Calculated properties

| Compound | System | Theory | Remark | q for all E_F within the Si band gap [e] |
|---|---|---|---|---|
| regular Si-Si bond with added 2 F near the interface of nitrided SiO2 on Si(001) | 1.2 angstroms inside the silicon from interface 1 | HSE06 hybrid DFT | one site in one model; shallow levels aren't counted | 0.00 |